Simulation summary

formula, space group, system, functional, remark, result
zinc-blende SiGe, F-43m, "P on Ge's site next to P on Si's site, an ordered alloy, charge +1, spin 1/2, about C3v symmetry, nucleus: Ge with 4 Si at 2.40 Å, 5.98 Å from the atom with the most spin, mean of 3 alike", DD-PBE0 on HSE06 geometries, -, atomic spin population (Voronoi partitioning) 0.012 electrons
amorphous oxide of In and Zn in the atomic ratio 1:3, -, "O atom (of a hydroxyl; neighbours Zn at 1.94 Å (which has 4 O), In at 2.07 Å (6 O); H at 1.001 Å; 1.0 Å from the defect) at interstitial H (charge +1; as a hydroxyl; nearest metals Zn at 2.4 Å, Zn at 2.5 Å, In at 2.6 Å, In at 2.9 Å and Zn at 2.9 Å)", HSE06 ΔSCF on r2SCAN geometries, "a learned potential made the glass; includes a lasting rearrangement of the glass; without the cell's charged background, about 0.2 eV higher per unit of positive charge", XPS chemical shift ΔEb of the O 1s level relative to its mean in the defect-free film 0.81 eV
amorphous oxide of In and Ga in the atomic ratio 2:1, -, "O atom (bonded to 2 In and 1 Ga; 3.95 Å from the defect) at an O vacancy holding two H (charge 0; as two H on metals; the missing O was bonded to 1 In and 2 Ga; nearest metals Ga at 2.0 Å, Ga at 2.1 Å, In at 2.4 Å, In at 2.9 Å and Ga at 3.6 Å)", LAK on r2SCAN geometries, such values missed their lab check; a learned potential made the glass, ¹⁷O NMR quadrupolar coupling parameter C_Q 4.72 MHz
"Ti-doped Mo(111) (one substitutional dopant, site 2.5 Å below the surface)", -, -, RPBE on rescaled rev-vdW-DF2 geometries, the same calculation in rev-vdW-DF2 missed its lab check on pure metals, substitution energy of Ti for Mo relative to bulk Ti and bulk Mo -0.57 eV; energy of the impurity at this site relative to the same kind of site 5.2 Å deep (negative means more stable here) -0.04 eV
reaction Cu(iPr-amd)* → Cu(CH3CH(CH2)NC(CH3)NCH(CH3)CH3)* + H* on Al-terminated θ-CuAl2(001) precovered with 0.5 iPr-amd per nm², -, "1.83 nm² cell, iPr-amd: N,N'-diisopropylacetamidinate", rev-vdW-DF2, the surface itself rearranges, "breaking C-H bond distance at the TS 1.52 Å; abs(ν_imag) at the TS, rigid slab 1303 cm^-1; transition-state net Bader charge of the adsorbate -2.14 e; zero-point energy contribution to the forward activation barrier -0.18 eV"
gas-phase dissociative electron attachment e⁻ + PMe2(NEt2) → PMe(NEt2) + CH3⁻, -, -, CCSD(T)//ωB97X-D3(BJ), not checked against measurements, thermochemical threshold at 0 K 2.87 eV
"cleavage by HF with HCl of the Si–O bond of Si(NH2)2(OH)–OSiH3, a silicon oxynitride cluster, in aqueous medium", -, "extra explicit H2O: 3, etchant: 1 mol/L, preassociated, mechanism: associative", ωB97M-V/C-PCM//B3LYP-D4, "this method missed its lab check; probably overstates the barrier, as another protonated group would leave first; another path, with a much lower barrier, may be taken instead", maximum Gibbs energy rise from the reactants or any minimum to a later transition state at 25 °C 33.5 kJ/mol; log10 of the pseudo-first-order Eyring rate constant per bond in s⁻¹ at 25 °C and 1 mol/L preassociated etchant 6.9
"InGaZnO4 (amorphous, quench rate = 270 K/ps)", -, "O atom (of a hydroxyl; neighbours Ga at 2.06 Å (which has 5 O), Zn at 2.14 Å (5 O), In at 2.17 Å (6 O); H at 0.964 Å; 0.96 Å from the defect) at interstitial H (charge +1; as a hydroxyl; nearest metals Ga at 2.3 Å, In at 2.5 Å, Ga at 2.5 Å, Zn at 2.6 Å and Ga at 2.7 Å)", LAK with a full core hole on r2SCAN geometries, such values missed their lab check; a learned potential made the glass, "O K-edge absorption onset shift relative to the same atom without the defect 1.90 eV; ΔE_centroid (O K-edge XAS, relative to the same atom without the defect) 1.20 eV"
intermediate of the gas-phase ligand exchange YCp3 + AlH3 → YHCp2 + AlH2Cp, -, "in the singlet state, with the new bonds and those yet to be cleaved", PW6B95-D3(BJ)//ωB97X-D3(BJ), not checked against measurements, enthalpy relative to the separated reactants at 298 K -86.3 kJ/mol
a regular Hf-O bond near the interface of amorphous HfO2 on monolayer MoS2, -, "2.1 Å into the amorphous HfO2 from interface 1, total charge 0, reaction: Hf-O + HF → Hf-F + H-O", HISS, "one path at one site in one model; the start was held apart, and is no minimum; not checked against measurements", energy of reaction (final minus initial state) -1.41 eV
amorphous oxide of In and Zn in the atomic ratio 1:2, -, "In atom (bonded to 5 O; 3.57 Å from the defect) at an O vacancy holding one H (charge -1; as H on metal; the missing O was bonded to 2 In and 2 Zn; nearest metals Zn at 1.9 Å, In at 2.1 Å, Zn at 2.4 Å, In at 2.5 Å and Zn at 2.9 Å)", r2SCAN, "not checked against measurements; a learned potential made the glass; it may ionize in a larger cell; metals trap two of the electrons, and in HSE06 such forms are almost never as stable as charge +1; includes a lasting rearrangement of the glass; without the cell's charged background, about 0.2 eV higher per unit of positive charge; with the core hole its sign may differ", initial-state In 1s binding energy relative to the average for indium in the defect-free film -0.14 eV; initial-state In 1s core-level shift (CLS) from the same atom's binding energy in the pristine structure 0.08 eV
"single Al adatom at an Zn-substituted A-type step of Al(111), with every second edge atom replaced by Zn", -, -, PBEsol, "the adatom is metastable, as it's lower once it enters or rearranges the surface; the added element's arrangement is assumed", step-foot site energy referenced to the terrace -0.769 eV
amorphous In-Ga oxide (In:Ga = 1:5), -, "O atom (of a hydroxyl; neighbours Ga at 2.00 Å (which has 5 O), In at 2.23 Å (6 O), Ga at 2.26 Å (6 O); H at 0.981 Å; 0.98 Å from the defect) at interstitial H (charge +1; as a hydroxyl; nearest metals Ga at 2.4 Å, Ga at 2.6 Å, Ga at 2.7 Å, In at 2.8 Å and In at 2.9 Å)", r2SCAN, "not checked against measurements; a learned potential made the glass; without the cell's charged background, about 0.2 eV higher per unit of positive charge; with the core hole its sign may differ", initial-state O 1s binding energy relative to the average for oxygen in the defect-free film 0.73 eV; initial-state O 1s core-level shift (CLS) from the same atom's binding energy in the pristine structure 1.29 eV
reaction Sc(N(CH3)2)3* → Sc(CH3NCH2)(N(CH3)2)2* + H* on Al/Sc-terminated Al3Sc(111) precovered with 6.9 CH3 per nm², -, simulation cell of 2.03 nm² in the surface plane, RPBE//rev-vdW-DF2, -, energy of the activated complex relative to the reactant in the gas phase 1.80 eV
bare (0001) β-Si3N4, -, "F atom (bonded to N; one of 3 alike) of intact adsorbed NF3, adsorbed at an areal density of 0.67/nm²", PBEsol ΔSCF on r2SCAN+rVV10 geometries, "its lab check passed, but had no case like this; the surface is metastable, as it has a lower form; at best metastable, as a reacted form is lower; less sure, as electrons probably drifted into a level that the hole pulls down", "F 1s BE (vs. E_vac of the adsorbate-free surface, one-point calibration to experiment) 693.83 eV"
product complex of the vapor-phase ligand redistribution Ti(CH3)2Cl2 + Al(CH3)3 → Ti(CH3)3Cl + Al(CH3)2Cl, -, singlet state, PW6B95-D3(BJ)//ωB97X-D3(BJ), not checked against measurements, enthalpy relative to the separated reactants at 298 K -57.1 kJ/mol
sapphire (Al2O3), -, "interstitial Mo atom, charge +2, spin 1, about S6 symmetry, nucleus: Al with 6 O at 1.82 to 2.00 Å, 3.71 Å from the atom with the most spin, mean of 6 alike", r2SCAN on HSE06 geometries, -, ²⁷Al quadrupolar coupling constant -2.83 MHz; atomic spin population (Voronoi partitioning) 0.002 electrons
amorphous In-Ga-Zn-O (In:Ga:Zn = 1:4:1), -, "O atom (bonded to 2 Ga and 1 Zn; 3.83 Å from the defect) at interstitial H (charge +1; as a hydroxyl; nearest metals Ga at 2.3 Å, Zn at 2.4 Å, Zn at 2.4 Å, Ga at 2.7 Å and Ga at 3.0 Å)", HSE06 on r2SCAN geometries, such values missed their lab check; a learned potential made the glass, ¹⁷O NMR quadrupolar coupling parameter C_Q 4.47 MHz
α-cristobalite SiO2(101) with 4.9 single silanols per nm², -, "band of the antisymmetric B-Cl stretch of Cl bonded to B (mixed with the skeletal bend at B bonded to two Cl and O; one mode per cell) at the reacting site after the step O-SiMe3* + BCl3 → O-BCl2* + SiMe3Cl (earlier: SiMe3(NMe2) binds at O-H and loses NMe2 as HNMe2), 1.6 nm² cell", PBEsol, such values missed their lab check in r2SCAN+rVV10; the product may have lower forms, harmonic wavenumber 895 cm^-1
zinc-blende GaP, F-43m, "Te on P's site next to interstitial H, charge +1, spin 1/2, about Cs symmetry, nucleus: Ga with 4 P at 2.36 to 2.62 Å, with the most spin", DD-PBE0 on HSE06 geometries, this charge is never the stable one; the isotropic part lacks core polarization, isotropic hf interaction constant a of ⁶⁹Ga 1153 MHz; dipolar hyperfine coupling T(⁶⁹Ga) (A∥ = A_iso + 2T) 61.2 MHz
fourth transition state in the aqueous cleavage of the Si-O bond of SiF3-OGa(OH)2(H2O) (a cluster model of a silicate of Ga) by HF2⁻, -, "3 further explicit waters, etchant at 1 mol/L, associative path; at this point: 3 H transfers", ωB97M-V/SMD//B3LYP-D4, -, Si-O Wiberg bond order (bond to the leaving group) 0.32; q_IAO(central Si) 2.02 e; intrinsic atomic orbital (IAO) charge of the departing oxygen -0.71 e
cubic indium aluminum arsenide InAl3As4, "P-43m, No. 215", "Ir-on-In substitution, chemically ordered alloy", HSE06, a charge may not be stable; a further charge may be stable, highest stable charge state 2 e; lowest stable charge state -3 e
amorphous oxide of Ga and Zn in the atomic ratio 1:2, -, "O atom (bonded to 1 Ga and 3 Zn; 2.67 Å from the defect) at an O vacancy holding one H (charge -1; as H on metal; the missing O was bonded to 4 Zn; nearest metals Zn at 1.8 Å, Zn at 1.8 Å, Zn at 2.0 Å, Zn at 2.2 Å and Ga at 3.1 Å)", r2SCAN, "such values missed their lab check; a learned potential made the glass; it may ionize in a larger cell; metals trap two of the electrons, and in HSE06 such forms are almost never as stable as charge +1", ¹⁷O NMR quadrupolar coupling parameter C_Q -4.25 MHz; quadrupolar asymmetry parameter ηQ 0.24
the gas-phase reaction TiPhCl3 → TiCl3 + Ph, -, -, a collision-limit estimate on r2SCAN-D4//PBE0-D3(BJ), not checked against measurements, common logarithm of an upper bound on the high-pressure-limit rate constant in s⁻¹ at 400 °C -1.2
NbSi2, P6222, Ti on Si's site, r2SCAN, -, Bader charge on Ti 1.17 e; magnetic moment on the Ti atom 0 μB; defect relaxation volume 5.7 Å^3; nearest Ti–Si separation 2.62 Å; nearest Ti–Nb separation 2.69 Å
amorphous oxide of Ga and Zn in the atomic ratio 5:1, -, "interstitial H (charge 0; as H on metal; nearest metals Ga at 2.0 Å, Ga at 2.4 Å, Ga at 2.9 Å, Ga at 3.0 Å and Ga at 3.0 Å)", HSE06, not checked against measurements; a learned potential made the glass, "energy gained per defect on disproportionation into the two neighbouring charge states, positive if this form is never stable, hydride only at -1 1.94 eV"
gas-phase dissociative ionization e⁻ + BMe2(StBu) → BMe(StBu) + CH3⁺ + 2 e⁻, -, -, CCSD(T)//ωB97X-D3(BJ), not checked against measurements, thermochemical threshold at 0 K 13.97 eV
"orthorhombic antipolar Hf0.5Zr0.5O2 (space group No. 61, Pbca) containing barium on 6.25% of its cation sites and charge-balancing oxygen vacancies on 3.12% of its O sites", -, "epitaxially strained to the (111) plane of the polar phase at +2% biaxial strain, in its own lowest-energy orientation, single Hf15Zr15Ba2O62 SQS", r2SCAN, not checked against measurements; the polar phase is strongly distorted, "energy difference from the polar Pca2_1 film, E − E_film(Pca2_1) -6.0 meV per formula unit"
Ti_3 cluster adsorbed on Rh(111), -, "lowest-energy isomer identified, without surface reaction", RPBE, the same calculation in r2SCAN+rVV10 missed its lab check, "energy gain per atom on clustering of isolated adatoms (positive if clustering is favorable) -0.19 eV; formation energy per atom with respect to bulk metal -0.91 eV; cohesive energy per atom of the adsorbed cluster, including its bonding to the surface, vs. free atoms (positive = bound) 5.72 eV"
tmm adsorbed on Al-terminated Ni2Al3(10-11), -, tmm: trimethylenemethane, rev-vdW-DF2, -, minimum bond length from adsorbed-species carbon to surface aluminum 2.13 Å; maximum C-C bond length within the adsorbate 1.45 Å
"polar orthorhombic (Pca21) Hf0.5Zr0.5O2 with Ca on 3.12% of the cation sites, compensating vacancies on 1.56% of the O sites and uncompensated vacancies on 1.56% of the O sites", -, "stress-free, one quasi-random Zr16Hf15CaO62 cell, single domain, axis 1 the long one and 3 along the polarization as counted from fluorite", r2SCAN+rVV10, not checked against measurements, elastic tensor component C44 84 GPa; elastic tensor component C55 83 GPa; elastic tensor component C66 119 GPa
cyclo[CCH2CH2CCHCH2CHCH]_ads → cyclo[CCCH2CH2CCHCH2CH]_ads + H_ads at the iridium (100) surface, -, -, r2SCAN+rVV10//rev-vdW-DF2, the same calculation in rev-vdW-DF2 missed its lab check, transition-state energy relative to the adsorbed reactant 0.25 eV